Computed values

According to r2SCAN+rVV10 shifted to the HSE06 gap, C12HNF10 (space group C2) has a refractive index at long wavelengths of 1.73, an electronic permittivity of 2.98, a refractive index at 589 nm of 1.77, a birefringence at long wavelengths of 0.399, a birefringence at 589 nm of 0.456 and a Abbe number of 20.

According to r2SCAN+rVV10 shifted to the HSE06 gap, rubidium sodium promethium iodide (RbNa₂PmI₆) (space group R3) has a refractive index at long wavelengths of 1.88, an electronic permittivity of 3.54, a refractive index at 589 nm of 1.94, a birefringence at long wavelengths of 0.005, a birefringence at 589 nm of 0.006 and a Abbe number of 19.

According to r2SCAN shifted to the HSE06 gap, lithium protactinium oxide (Li₃PaO₄) (space group I4/mmm) has a refractive index at long wavelengths of 1.89, an electronic permittivity of 3.59, a refractive index at 589 nm of 1.92, a birefringence at long wavelengths of 0.084, a birefringence at 589 nm of 0.085 and a Abbe number of 45.

At the r2SCAN+rVV10 shifted to the HSE06 gap level, C9H6O4 (space group P21/c) shows a refractive index at long wavelengths of 1.81, an electronic permittivity of 3.28, a refractive index at 589 nm of 1.87, a birefringence at long wavelengths of 0.414, a birefringence at 589 nm of 0.479 and a Abbe number of 16.

According to r2SCAN+rVV10 shifted to the HSE06 gap, Cs5TlCl6 (space group C2/m) has a refractive index at long wavelengths of 1.65, an electronic permittivity of 2.74, a refractive index at 589 nm of 1.68, a birefringence at long wavelengths of 0.001, a birefringence at 589 nm of 0.001 and a Abbe number of 36.

According to r2SCAN+rVV10 shifted to the HSE06 gap, InGa4Te7 (space group Pmn21) has a refractive index at long wavelengths of 3.44, an electronic permittivity of 11.8, a refractive index at 589 nm of 3.25, a birefringence at long wavelengths of 0.072, a birefringence at 589 nm of 0.178 and an onset of direct absorption at 1 per μm of 0.57 eV.

According to r2SCAN+rVV10 shifted to the HSE06 gap, C₃H₄BrCdN₃S (space group P2₁/c) has a refractive index at long wavelengths of 1.85, an electronic permittivity of 3.44, a refractive index at 589 nm of 1.90, a birefringence at long wavelengths of 0.164, a birefringence at 589 nm of 0.177 and a Abbe number of 26.

At the r2SCAN shifted to the HSE06 gap level, Fr2NaGaF6 (space group R-3m) shows a refractive index at long wavelengths of 1.53, an electronic permittivity of 2.35, a refractive index at 589 nm of 1.54, a birefringence at long wavelengths of 0.000, a birefringence at 589 nm of 0.001 and a Abbe number of 87.

According to r2SCAN shifted to the HSE06 gap, barium calcium zinc sulfide (BaCa₂ZnS₄) (space group Cmcm) has a refractive index at long wavelengths of 2.18, an electronic permittivity of 4.76, a refractive index at 589 nm of 2.27, a birefringence at long wavelengths of 0.033, a birefringence at 589 nm of 0.037 and a Abbe number of 19.

According to r2SCAN+rVV10 shifted to the HSE06 gap, C₁₇H₁₂Cl₂N₂O₂Pb (space group P-1) has a refractive index at long wavelengths of 1.85, an electronic permittivity of 3.41, a refractive index at 589 nm of 1.91, a birefringence at long wavelengths of 0.216, a birefringence at 589 nm of 0.251 and a Abbe number of 19.

According to r2SCAN shifted to the HSE06 gap, LaMnN3 (space group C2/m) has a refractive index at long wavelengths of 3.00, an electronic permittivity of 8.97, a refractive index at 589 nm of 3.54, a birefringence at long wavelengths of 0.988, a birefringence at 589 nm of 1.529 and an onset of direct absorption at 1 per μm of 2.36 eV.

According to r2SCAN shifted to the HSE06 gap, KMnRuO6 (space group P312) has a refractive index at long wavelengths of 2.64, an electronic permittivity of 6.98, a refractive index at 589 nm of 3.75, a birefringence at long wavelengths of 0.636, a birefringence at 589 nm of 2.195 and an onset of direct absorption at 1 per μm of 1.81 eV.

At the r2SCAN+rVV10 shifted to the HSE06 gap level, Cs4SrSn3Se9 (space group R3) shows a refractive index at long wavelengths of 2.27, an electronic permittivity of 5.17, a refractive index at 589 nm of 2.46, a birefringence at long wavelengths of 0.042, a birefringence at 589 nm of 0.061 and an onset of direct absorption at 1 per μm of 2.74 eV.

At the r2SCAN+rVV10 shifted to the HSE06 gap level, TeSeO4 (space group Pmmn) shows a refractive index at long wavelengths of 2.10, an electronic permittivity of 4.43, a refractive index at 589 nm of 2.18, a birefringence at long wavelengths of 0.315, a birefringence at 589 nm of 0.363 and a Abbe number of 20.

According to r2SCAN+U shifted to the HSE06 gap, Li2PbMnF6 (space group R3) has a refractive index at long wavelengths of 1.64, an electronic permittivity of 2.68, a refractive index at 589 nm of 1.66, a birefringence at long wavelengths of 0.009, a birefringence at 589 nm of 0.008 and a Abbe number of 46.

According to r2SCAN shifted to the HSE06 gap, TbDyCu2O4 (space group P-3m1) has a refractive index at long wavelengths of 2.06, an electronic permittivity of 4.26, a refractive index at 589 nm of 2.15, a birefringence at long wavelengths of 0.146, a birefringence at 589 nm of 0.187 and a Abbe number of 16.

At the r2SCAN shifted to the HSE06 gap level, lithium zirconium tin sulfide (Li₂ZrSn₃S₆) (space group C2/m) shows a refractive index at long wavelengths of 3.10, an electronic permittivity of 9.64, a refractive index at 589 nm of 3.97, a birefringence at long wavelengths of 0.382, a birefringence at 589 nm of 1.122 and an onset of direct absorption at 1 per μm of 1.88 eV.

At the r2SCAN shifted to the HSE06 gap level, lead mercury fluoride (PbHg₄F₁₀) (space group I4/m) shows a refractive index at long wavelengths of 1.84, an electronic permittivity of 3.37, a refractive index at 589 nm of 1.90, a birefringence at long wavelengths of 0.009, a birefringence at 589 nm of 0.015 and a Abbe number of 16.

According to r2SCAN+rVV10 shifted to the HSE06 gap, gold indium selenide (AuInSe₂) (space group P-42₁m) has a refractive index at long wavelengths of 2.76, an electronic permittivity of 7.60, a refractive index at 589 nm of 3.06, a birefringence at long wavelengths of 0.015, a birefringence at 589 nm of 0.104 and an onset of direct absorption at 1 per μm of 2.62 eV.

At the r2SCAN shifted to the HSE06 gap + spin-orbit coupling level, potassium thallium zinc bromide (KTlZnBr₄) (space group P2₁/m) shows a refractive index at long wavelengths of 1.91, an electronic permittivity of 3.64, a refractive index at 589 nm of 1.97, a birefringence at long wavelengths of 0.060, a birefringence at 589 nm of 0.069 and a Abbe number of 22.

At the r2SCAN shifted to the HSE06 gap level, Ba₂ScO₃F (space group I4mm) shows a refractive index at long wavelengths of 1.88, an electronic permittivity of 3.54, a refractive index at 589 nm of 1.91, a birefringence at long wavelengths of 0.006, a birefringence at 589 nm of 0.006 and a Abbe number of 40.

According to r2SCAN+rVV10 shifted to the HSE06 gap, lithium copper chloride (LiCuCl₄) (space group P2₁/c) has a refractive index at long wavelengths of 2.39, an electronic permittivity of 5.71, a refractive index at 589 nm of 3.65, a birefringence at long wavelengths of 0.434, a birefringence at 589 nm of 1.032 and an onset of direct absorption at 1 per μm of 1.72 eV.

At the r2SCAN+rVV10 shifted to the HSE06 gap level, K3Y3TiS8 (space group R-3m) shows a refractive index at long wavelengths of 2.28, an electronic permittivity of 5.19, a refractive index at 589 nm of 2.52, a birefringence at long wavelengths of 0.193, a birefringence at 589 nm of 0.329 and an onset of direct absorption at 1 per μm of 2.37 eV.

At the r2SCAN shifted to the HSE06 gap level, rubidium lanthanum plutonium oxide (Rb₃LaPu₂O₉) (space group P3m1) shows a refractive index at long wavelengths of 2.13, an electronic permittivity of 4.54, a refractive index at 589 nm of 2.25, a birefringence at long wavelengths of 0.009, a birefringence at 589 nm of 0.012 and an onset of direct absorption at 1 per μm of 2.87 eV.

According to r2SCAN+rVV10 shifted to the HSE06 gap, C2H2N4O12 (space group P21/c) has a refractive index at long wavelengths of 1.67, an electronic permittivity of 2.80, a refractive index at 589 nm of 1.70, a birefringence at long wavelengths of 0.152, a birefringence at 589 nm of 0.160 and a Abbe number of 40.

According to r2SCAN+rVV10 shifted to the HSE06 gap, CsLiHfSe3 (space group P21/m) has a refractive index at long wavelengths of 2.41, an electronic permittivity of 5.80, a refractive index at 589 nm of 2.72, a birefringence at long wavelengths of 0.240, a birefringence at 589 nm of 0.575 and an onset of direct absorption at 1 per μm of 2.23 eV.

According to r2SCAN+U+rVV10 shifted to the HSE06 gap, sodium manganese neptunium bromide (NaMnNpBr₆) (space group P-31c) has a refractive index at long wavelengths of 1.81, an electronic permittivity of 3.27, a refractive index at 589 nm of 1.84, a birefringence at long wavelengths of 0.048, a birefringence at 589 nm of 0.056 and a Abbe number of 35.

According to r2SCAN+rVV10 shifted to the HSE06 gap, C₁₄H₉ClN₄O₂ (space group P2₁) has a refractive index at long wavelengths of 1.84, an electronic permittivity of 3.39, a refractive index at 589 nm of 1.91, a birefringence at long wavelengths of 0.461, a birefringence at 589 nm of 0.530 and a Abbe number of 17.

At the r2SCAN shifted to the HSE06 gap level, Ca3Sm2UP6 (space group C2/m) shows a refractive index at long wavelengths of 3.41, an electronic permittivity of 11.6, a refractive index at 589 nm of 3.99, a birefringence at long wavelengths of 0.224, a birefringence at 589 nm of 0.863 and an onset of direct absorption at 1 per μm of 1.35 eV.

At the r2SCAN+rVV10 shifted to the HSE06 gap level, Cs2ThBr4F2 (space group C2/m) shows a refractive index at long wavelengths of 1.73, an electronic permittivity of 2.98, a refractive index at 589 nm of 1.76, a birefringence at long wavelengths of 0.099, a birefringence at 589 nm of 0.111 and a Abbe number of 37.

According to r2SCAN+rVV10 shifted to the HSE06 gap, Ba8AsP3Cl4 (space group R-3m) has a refractive index at long wavelengths of 2.33, an electronic permittivity of 5.44, a refractive index at 589 nm of 2.67, a birefringence at long wavelengths of 0.016, a birefringence at 589 nm of 0.003 and an onset of direct absorption at 1 per μm of 1.79 eV.

At the r2SCAN shifted to the HSE06 gap level, cesium strontium niobium oxide (Cs₂SrNb₂O₇) (space group C2/m) shows a refractive index at long wavelengths of 2.04, an electronic permittivity of 4.17, a refractive index at 589 nm of 2.10, a birefringence at long wavelengths of 0.071, a birefringence at 589 nm of 0.074 and a Abbe number of 25.